Simulation summary

Formula; Space group; Case; Theory; Remark; Energy of substitution [eV]
MnFe2Ni2; R-3m; copper-on-iron substitution (Cu_Fe), 1/14 substitution; r2SCAN meta-GGA; -; 0.03
PtCu3; Pm-3m; Cd substituting for Cu, 1 in 24; HSE06 hybrid DFT; -; -0.25
antiperovskite Ni3InN; -; scandium-on-indium substitution (Sc_In), 1/8 substitution; r2SCAN+SOC; -; -0.94
Hf4SnC2Bi; P-6m2; aluminum-on-tin substitution (Al_Sn), 1/4 substitution; r2SCAN meta-GGA; doubtful; 0.20
HfZr2TaS8; C2/m; bismuth-on-sulfur substitution (Bi_S) (site 3 of 4), 1/16 substitution; r2SCAN+D3(BJ); -; 3.42
PtAgBi2O6; R3; N substituting for O (4-fold site), 1 in 18; DFT (PBEsol); -; 2.98
Hf4Zr2CN5; C2/m; arsenic-on-nitrogen substitution (As_N) (site 2 of 3), 1/15 substitution; DFT-LDA; doubtful: it includes the strain energy of another functional's geometry; 6.02
LaAgO; P4/nmm; lead-on-silver substitution (Pb_Ag), 1/8 substitution; HSE06 hybrid DFT; doubtful: it includes the strain energy of another functional's geometry; -0.18
L12 Ni3Si; -; copper-on-nickel substitution (Cu_Ni), 1/24 substitution; r2SCAN+rVV10; doubtful: it includes the strain energy of another functional's geometry; 0.41
AlB2-type ZrB2; P6/mmm; gadolinium-on-zirconium substitution (Gd_Zr), 1/8 substitution; HSE06 hybrid DFT; -; 2.12
In3Se4; R-3m; palladium-on-indium substitution (Pd_In) (3-fold site), 1/12 substitution; rVV10; doubtful; 0.84
CoSn2; I4/mcm; scandium-on-cobalt substitution (Sc_Co), 1/8 substitution; AM05; doubtful: it includes the strain energy of another functional's geometry; -0.05
B2 CoAl; Pm-3m; Sb substituting for Co, 1 in 16; r2SCAN meta-GGA; doubtful: two programs disagree under PBEsol; 4.10
BaNi3; P6_3/mmc; yttrium-on-barium substitution (Y_Ba), 1/8 substitution; PET-OMAD-S (machine-learned potential); -; -0.53
SbGaS2Te; Cc; Bi substituting for Te, 1 in 6; DFT (PBEsol); doubtful; 0.77
HfZr3Se6Te2; Cm; chlorine-on-selenium substitution (Cl_Se) (site 4 of 6), 1/24 substitution; rev-vdW-DF2; doubtful: it includes the strain energy of another functional's geometry; -0.59